C1 La2 P6 Tm6 [Fm-3m] was studied in DFT-r2SCAN, where its density equals 6.80 g/cm³ and its states at Fermi level equals 0.258 per eV per atom. Within DFT-r2SCAN, Co1 Ga4 Ru3 [Im-3m] is found to have a density of 10.09 g/cm³, an energy above competing phases of 30 meV/atom, a cohesive energy of 4.67 eV/atom and a states at Fermi level of 0.57 per eV per atom. O1 Se1 Ti1 [I4/m] was studied in r2SCAN+rVV10, where its density equals 4.88 g/cm³, its energy above competing phases equals 100 meV/atom, its cohesive energy equals 5.73 eV/atom and its states at Fermi level equals 0.10 per eV per atom. Within DFT-r2SCAN, Fe1 Mn3 Ni6 [Cm] is found to have a density of 8.11 g/cm³, an energy above competing phases of 64 meV/atom, a cohesive energy of 4.39 eV/atom and a states at Fermi level of 0.54 per eV per atom. Within DFT-r2SCAN, orthorhombic PtSi [Pnma] is found to have a density of 12.29 g/cm³, an energy above competing phases of -32 meV/atom, a cohesive energy of 5.86 eV/atom and a states at Fermi level of 0.22 per eV per atom. Experimentally, it has a density of 12.4 g/cm³ (MnP type). Cu1 O2 Tl1 [R-3m] was studied in r2SCAN+U, where its density equals 8.18 g/cm³, its energy above competing phases equals 87 meV/atom and its states at Fermi level equals 0.14 per eV per atom. Hf1 Re1 Si1 [P-62m] was studied in DFT-r2SCAN, where its density equals 13.91 g/cm³, its energy above competing phases equals -226 meV/atom, its cohesive energy equals 7.01 eV/atom and its states at Fermi level equals 0.22 per eV per atom. Within DFT-r2SCAN, Ca3 N8 Ta4 [R-3m] is found to have a density of 8.37 g/cm³, an energy above competing phases of 26 meV/atom, a cohesive energy of 6.49 eV/atom and a states at Fermi level of 0.21 per eV per atom. Within r2SCAN+rVV10, As2 I2 In2 Zn1 [Pmn2_1] is found to have a density of 5.22 g/cm³, an energy above competing phases of 67 meV/atom and a cohesive energy of 2.71 eV/atom. Cu3 La2 Si5 [P4mm] was studied in DFT-PBEsol, where its density equals 5.99 g/cm³, its energy above competing phases equals 41 meV/atom and its states at Fermi level equals 0.25 per eV per atom. DySb3Se4S2 [P21/m] was studied in r2SCAN+rVV10, where its density equals 5.87 g/cm³ and its energy above competing phases equals 45 meV/atom. Within r2SCAN+rVV10, HgZn3Se4 [Pmn21] is found to have a density of 6.19 g/cm³, an energy above competing phases of 15 meV/atom and a cohesive energy of 2.74 eV/atom. Within r2SCAN+rVV10, Hf1 S3 Sn1 [Cmc2_1] is found to have a density of 5.72 g/cm³, an energy above competing phases of 41 meV/atom and a cohesive energy of 5.14 eV/atom. As measured, Hf1 S3 Sn1 (orthorhombic, Pnma) has a density of 5.578 g/cm³ (calculated from X-ray cell). Within DFT-r2SCAN, Be5 Te6 Zn1 [P3m1] is found to have a density of 5.13 g/cm³, an energy above competing phases of 18 meV/atom and a cohesive energy of 3.31 eV/atom. ordered Ga0.5Al0.5BO3 [R-3] was studied in DFT-r2SCAN, where its density equals 4.32 g/cm³, its energy above competing phases equals -1 meV/atom and its cohesive energy equals 6.21 eV/atom. Al1 Co4 Fe5 [P4/mmm] was studied in DFT-r2SCAN, where its density equals 7.87 g/cm³, its energy above competing phases equals 14 meV/atom, its cohesive energy equals 4.82 eV/atom and its states at Fermi level equals 0.32 per eV per atom. Ca5 Rh1 Sm2 [P-6m2] (without spin polarization) was studied in DFT-r2SCAN, where its density equals 3.33 g/cm³ and its states at Fermi level equals 1.189 per eV per atom. Within r2SCAN+rVV10, Si10 Ta2 W3 [I4/mmm] is found to have a density of 9.62 g/cm³, an energy above competing phases of 31 meV/atom, a cohesive energy of 6.37 eV/atom and a states at Fermi level of 0.18 per eV per atom. Within DFT-r2SCAN, SnNb2O6 [Pbcn] is found to have a density of 5.58 g/cm³, an energy above competing phases of 65 meV/atom and a cohesive energy of 6.21 eV/atom. Within DFT-r2SCAN, S2 Si1 Zn2 [P3m1] is found to have a density of 3.75 g/cm³ and a cohesive energy of 3.44 eV/atom. Ba3Lu4O9 [R3] was studied in DFT-r2SCAN, where its density equals 8.07 g/cm³, its energy above competing phases equals -12 meV/atom and its cohesive energy equals 6.55 eV/atom. Within DFT-r2SCAN, In1 Mg1 Rh1 [Fdd2] is found to have a density of 7.83 g/cm³, an energy above competing phases of 64 meV/atom, a cohesive energy of 3.63 eV/atom and a states at Fermi level of 0.23 per eV per atom. Hf2 O13 Ta2 Zr2 [C2/m] was studied in DFT-r2SCAN, where its density equals 6.88 g/cm³, its energy above competing phases equals 33 meV/atom and its cohesive energy equals 7.54 eV/atom. cubic ZnIn2S4 [Fd-3m] was studied in r2SCAN+rVV10, where its density equals 4.72 g/cm³, its energy above competing phases equals -9 meV/atom and its cohesive energy equals 3.59 eV/atom. As measured, it has a density of 4.74 g/cm³ (spinel, prepared at 40 kbar and 670 K, quenched). Within DFT-r2SCAN, La1 N11 Si6 Y2 [P4bm] is found to have a density of 4.33 g/cm³, an energy above competing phases of 18 meV/atom and a cohesive energy of 6.16 eV/atom. V3Co20B6 [Fm-3m] was studied in DFT-r2SCAN, where its density equals 8.30 g/cm³, its energy above competing phases equals 66 meV/atom, its cohesive energy equals 5.21 eV/atom and its states at Fermi level equals 0.79 per eV per atom. Within r2SCAN+rVV10, As2 Se1 Te2 [P2_1/c] is found to have a density of 5.52 g/cm³, an energy above competing phases of 6 meV/atom and a cohesive energy of 2.81 eV/atom. Within r2SCAN+U, MgNiP2O7 [P21] is found to have a density of 3.31 g/cm³ and an energy above competing phases of 43 meV/atom. Within r2SCAN+rVV10, Mg2TeSe [P63/mmc] is found to have a density of 4.58 g/cm³, an energy above competing phases of 46 meV/atom and a cohesive energy of 3.41 eV/atom. Within DFT-r2SCAN, Mg5ZnSb4 [P3m1] is found to have a density of 4.41 g/cm³, an energy above competing phases of 24 meV/atom and a cohesive energy of 2.43 eV/atom. Within r2SCAN+rVV10, Ba2 Hf1 Te4 [Pbam] is found to have a density of 6.09 g/cm³, an energy above competing phases of 74 meV/atom and a cohesive energy of 4.58 eV/atom. Within DFT-r2SCAN, Ir3 O8 Ti1 [Immm] is found to have a density of 9.81 g/cm³, an energy above competing phases of 42 meV/atom, a cohesive energy of 5.57 eV/atom and a states at Fermi level of 0.36 per eV per atom.